Crystal  Symmetry  System  Theory  Remark  Result
orthorhombic BaMgO<sub>2</sub>  Cmcm  point defect Al<sub>Mg</sub>, in the growth environment that most promotes this defect  r²SCAN with HSE06 band edges  -  energy of formation for net charge +1 with the electron chemical potential at the VBM -3.56 eV; energy of formation for net charge 0 with the electron chemical potential at the VBM 1.09 eV
orthorhombic ordered W<sub>0.5</sub>Mo<sub>0.5</sub>S<sub>2</sub>  Amm2  point defect V<sub>W</sub>, in the growth environment that most promotes this defect  r²SCAN+rVV10 with HSE06 band edges  further charges may be stable  energy of formation for net charge +2 with the electron chemical potential at the VBM 5.22 eV; energy of formation for net charge +1 with the electron chemical potential at the VBM 4.45 eV; energy of formation for net charge 0 with the electron chemical potential at the VBM 4.26 eV; energy of formation for net charge -1 with the electron chemical potential at the VBM 4.66 eV; energy of formation for net charge -2 with the electron chemical potential at the VBM 5.45 eV; energy of formation for net charge -3 with the electron chemical potential at the VBM 6.76 eV
tetragonal As<sub>4</sub>BeMgSn<sub>2</sub>  I-4  point defect V<sub>Sn</sub>, Wyckoff position 2d (0, 0.5, 0.75), growth conditions most favorable for the defect  r²SCAN+rVV10 with HSE06 band edges  further charges may be stable  energy of formation for net charge +2 with the electron chemical potential at the VBM 1.97 eV; energy of formation for net charge +1 with the electron chemical potential at the VBM 2.09 eV; energy of formation for net charge 0 with the electron chemical potential at the VBM 1.73 eV; energy of formation for net charge -1 with the electron chemical potential at the VBM 3.23 eV; energy of formation for net charge -2 with the electron chemical potential at the VBM 4.77 eV; energy of formation for net charge -3 with the electron chemical potential at the VBM 5.99 eV
trigonal Bi<sub>2</sub>In<sub>4</sub>S<sub>9</sub>  P-3c1  point defect V<sub>S</sub>, Wyckoff site 12g, x = 0.03, y = 0.38, z = 0.92, growth conditions minimizing the defect's E<sub>form</sub>  r²SCAN with HSE06 band edges  -  energy of formation for net charge +2 with the electron chemical potential at the VBM -1.34 eV; energy of formation for net charge 0 with the electron chemical potential at the VBM 1.20 eV; energy of formation for net charge -1 with the electron chemical potential at the VBM 3.17 eV; energy of formation for net charge -2 with the electron chemical potential at the VBM 4.36 eV
monoclinic Li<sub>2</sub>O<sub>2</sub>  C2/m  point defect V<sub>Li</sub>, in equilibrium with the host's decomposition products  r²SCAN with HSE06 band edges  further charges may be stable  energy of formation for net charge 0 with the electron chemical potential at the VBM 0.38 eV; energy of formation for net charge -1 with the electron chemical potential at the VBM 2.43 eV
α-BeCl<sub>2</sub>  Ibam  point defect Ga<sub>Be</sub>, in the growth environment that most promotes this defect  r²SCAN+rVV10 with HSE06 band edges  -  energy of formation for net charge +1 with the electron chemical potential at the VBM -2.01 eV; energy of formation for net charge 0 with the electron chemical potential at the VBM 1.68 eV; energy of formation for net charge -1 with the electron chemical potential at the VBM 5.90 eV; energy of formation for net charge -2 with the electron chemical potential at the VBM 13.82 eV
monoclinic Al<sub>2</sub>Cu<sub>3</sub>GaSe<sub>6</sub>  C2  point defect Ga<sub>Cu</sub>, 2a (0, 0, 0), allowed μ<sub>i</sub> giving the lowest defect ΔH<sub>f</sub>  r²SCAN with HSE06 band edges  -  energy of formation for net charge +2 with the electron chemical potential at the VBM -0.41 eV; energy of formation for net charge 0 with the electron chemical potential at the VBM 1.91 eV
rhombohedral AlAsCdSe  R3m  point defect As<sub>Se</sub>, in the growth environment that most promotes this defect  r²SCAN+rVV10 with HSE06 band edges  further charges may be stable  energy of formation for net charge +1 with the electron chemical potential at the VBM 1.12 eV; energy of formation for net charge 0 with the electron chemical potential at the VBM 0.81 eV; energy of formation for net charge -1 with the electron chemical potential at the VBM 1.52 eV
orthorhombic ordered HgSe<sub>0.25</sub>S<sub>0.75</sub>  Pmn2<sub>1</sub>  point defect V<sub>S</sub>, 4b lattice site, (x, y, z) = (0.25, 0.33, 0.11), growth limit where this defect forms most easily  r²SCAN+rVV10 with HSE06 band edges  further charges may be stable  energy of formation for net charge +2 with the electron chemical potential at the VBM -0.25 eV; energy of formation for net charge +1 with the electron chemical potential at the VBM 0.05 eV; energy of formation for net charge 0 with the electron chemical potential at the VBM 0.35 eV
monoclinic B<sub>10</sub>H<sub>4</sub>K<sub>4</sub>O<sub>19</sub>  C2/c  point defect Be<sub>B</sub>, Wyckoff site 8f, x = 0.04, y = 0.34, z = 0.83, optimal growth conditions for forming this defect  r²SCAN with HSE06 band edges  further charges may be stable  energy of formation for net charge 0 with the electron chemical potential at the VBM 2.00 eV; energy of formation for net charge -1 with the electron chemical potential at the VBM 3.78 eV
FeNbSb half-Heusler  -  point defect C<sub>Sb</sub>, in the growth environment that most promotes this defect  r²SCAN with HSE06 band edges  further charges may be stable  energy of formation for net charge +1 with the electron chemical potential at the VBM 6.25 eV; energy of formation for net charge -1 with the electron chemical potential at the VBM 6.24 eV
monoclinic In<sub>3</sub>S<sub>6</sub>Y  P2<sub>1</sub>/m  point defect N<sub>S</sub>, Wyckoff site 2e at 0.96, 0.25, 0.1, growth conditions giving the lowest defect formation energy  r²SCAN with HSE06 band edges  -  energy of formation for net charge +3 with the electron chemical potential at the VBM 0.97 eV; energy of formation for net charge +2 with the electron chemical potential at the VBM 1.12 eV; energy of formation for net charge +1 with the electron chemical potential at the VBM 1.73 eV; energy of formation for net charge 0 with the electron chemical potential at the VBM 3.65 eV; energy of formation for net charge -1 with the electron chemical potential at the VBM 3.75 eV